| formula | symmetry | system | method | isotropic ¹³C hyperfine coupling constant [MHz] | ¹³C anisotropic hyperfine parameter b (A∥ = a + 2b) [MHz] | spin density integrated over the atom's Voronoi cell [electrons] |
|---|---|---|---|---|---|---|
| 4H-SiC | P6₃mc, No. 186 | F–vacancy defect pair (F_C–V_Si), 4H polytype, charge 0, spin 1/2, on the hexagonal site of C and the quasi-cubic site of Si, about C1 symmetry, nucleus: C with 4 Si at 1.88 to 1.90 Å, 2.93 Å from the atom with the most spin | PBEsol on HSE06 geometries | 10.7 | 5.84 | 0.051 |